Formula  Symmetry  System  Functional  Remark  Energy relative to the I-4 order with 100% unlike pairs [meV/atom]
NaAgGaAlO4  No. 5  -  HSE06 hybrid DFT  doubtful: it includes the strain energy of another functional's geometry  -1.452
Rb2CdGeSe4  No. 82  I-4 chemical order, 33% hetero-pairs  HSE06 hybrid DFT  -  100.9
BeNaAgSiSe4  No. 5  -  HSE06 hybrid DFT  -  35.51
NaAlSiO4  No. 82  I-4 chemical order, 33% hetero-pairs  SevenNet-l3i5 (machine-learned potential)  -  87.53